DFT results

Task: estimate the optB86b-vdW result for a 5-layer stack of MoS2 in AbA BcB CaC AcA BaB stacking (sites lettered from the bottom, anions in capitals) (remark: not checked against measurements).
Answer: spacing between the facing atomic planes of layers 1 and 2 (from the bottom) 3.037 Å, spacing between the facing atomic planes of layers 2 and 3 (from the bottom) 3.036 Å, spacing between the facing atomic planes of layers 3 and 4 (from the bottom) 3.058 Å and spacing between the facing atomic planes of layers 4 and 5 (from the bottom) 3.037 Å

Task: estimate the optB86b-vdW result for a stack of MoS2, WS2 and WS2 (bottom to top) in AbA BcB CbC stacking (sites lettered from the bottom, anions in capitals, strained to a common lattice) (remark: not checked against measurements).
Answer: spacing between the facing atomic planes of layers 1 and 2 (from the bottom) 3.056 Å and spacing between the facing atomic planes of layers 2 and 3 (from the bottom) 3.076 Å

Task: estimate the LDA result for a 3-layer stack of WS2 in AbA CaC AcA stacking (sites lettered from the bottom, anions in capitals) (remark: not checked against measurements).
Answer: spacing between the facing atomic planes of layers 1 and 2 (from the bottom) 2.941 Å and spacing between the facing atomic planes of layers 2 and 3 (from the bottom) 2.946 Å

Task: estimate the r2SCAN+rVV10 result for 4-layer WSe2 with AbA CaC AcA CaC stacking (sites lettered from the bottom, anions in capitals).
Answer: spacing between the facing atomic planes of layers 1 and 2 (from the bottom) 3.273 Å, spacing between the facing atomic planes of layers 2 and 3 (from the bottom) 3.256 Å and spacing between the facing atomic planes of layers 3 and 4 (from the bottom) 3.260 Å

Q: What does optB86b-vdW give for a 4-layer stack of BN in Ab Ca Ab Ba stacking (sites lettered from the bottom, anions in capitals) (remark: not checked against measurements)?
A: The spacing between the facing atomic planes of layers 1 and 2 (from the bottom) is 3.256 Å, the spacing between the facing atomic planes of layers 2 and 3 (from the bottom) is 3.248 Å and the spacing between the facing atomic planes of layers 3 and 4 (from the bottom) is 3.275 Å.